Simulation summary

amorphous InGaZnO₄ with a low mass density of 5.53 g cm⁻³, O atom (bonded to 1 Ga and 2 Zn; 3.98 Å from the defect) at an O vacancy holding two H (charge +2; as one H on metal and a hydroxyl; the missing O was bonded to 1 Ga and 2 Zn; nearest metals Ga at 2.1 Å, Zn at 2.2 Å, Zn at 2.5 Å, Zn at 3.3 Å and Ga at 3.9 Å) / HSE06 on r²SCAN geometries (remark: such values missed their lab check; a learned potential made the glass; the sign means little, as η is near 1) / C_Q (e²qQ/h) of ¹⁷O: 5.14 MHz